Computed values

B2GP-PLYP-D3(BJ)//ωB97X-D3(BJ) run on gas-phase dissociation TaF5(OMe2) → TaF4(OMe2) + F (remark: not checked against measurements) finished: BDE(0 K) = 6.36 eV
DD-RSH-CAM run on zincblende GaP in F-43m, H-for-P substitution (HP) finished: highest stable defect charge state = 2 e, lowest stable charge state q = -2 e
HSE06 on r2SCAN geometries run on amorphous InGaZnO4 with a low mass density of 4.75 g cm⁻³, O vacancy (charge +1; the missing O was bonded to 1 In, 1 Ga and 1 Zn; nearest metals In at 1.7 Å, Zn at 1.9 Å, Ga at 2.7 Å, Zn at 2.9 Å and Zn at 3.6 Å) (remark: not checked against measurements; a learned potential made the glass; this form is never the stable one in HSE06) finished: rms width of the whole ESR spectrum from In, Ga and H hyperfine coupling = 242.6 mT, RMS field spread σ_B of the whole In, Ga and H EPR hyperfine pattern about its center of gravity (largest single-nucleus contribution excluded) = 15.2 mT, participation ratio (PR) of the spin density as a fraction of a roughly 170-atom cell = 0.041
HSE06+rVV10 on r2SCAN+rVV10 geometries run on one K atom on free-standing pristine monolayer 1T-HfSe2 (remark: the same calculation in r2SCAN+rVV10 missed its lab check; may not be converged) finished: E_TS (through-sheet penetration, free atom = 0) = 3.84 eV
HSE06 on r2SCAN geometries run on amorphous Ga-Zn oxide (Ga:Zn = 1:5), Zn atom (bonded to 3 O and 1 H; to 4 O without the defect; 1.68 Å from the defect) at an O vacancy holding one H (charge +1; as H on metal; the missing O was bonded to 4 Zn; nearest metals Zn at 1.7 Å, Zn at 2.1 Å, Zn at 2.8 Å, Zn at 3.2 Å and Zn at 3.6 Å) (remark: such values missed their lab check; a learned potential made the glass; includes a lasting rearrangement of the glass) finished: ⁶⁷Zn quadrupole coupling constant (C_Q) = -5.7 MHz
r²SCAN run on amorphous Al2O3 film with TiN(001) top and bottom electrodes and 5.2 × 10¹⁴ cm⁻² of extra oxygen, Al atom (bonded to 5 O at 1.75 to 1.99 Å; 4.0 Å into the amorphous Al2O3 from the electrode's outer plane) in a stack (remark: one small model of the interface; the stack has a lower, rebuilt form) finished: ground-state QTAIM charge of Al = 2.60 e, electron gain on the core-hole atom in bands within about 1 eV of the Fermi level = 0.00
PBE0-D3(BJ)//ωB97X-D3(BJ) run on electron-impact ion-pair formation from gas-phase ZrCl3(NSi2H6) yielding ZrCl3⁻ and rearranged NSi2H6⁺ (remark: not checked against measurements; a ground state's spin is unsure) finished: 0 K thermochemical threshold energy = 9.11 eV
r2SCAN+rVV10 run on polar Pca2₁ ZrO2 containing Lu on 6.25% of cation sites together with compensating O-site vacancies on 1.56% of O sites, zero external stress, random alloy modelled by one Zr30Lu2O63 SQS finished: cell volume normalised by the number of cation sites = 34.14 Å³, mean anion polar displacement (fluorite reference) = 0.271 Å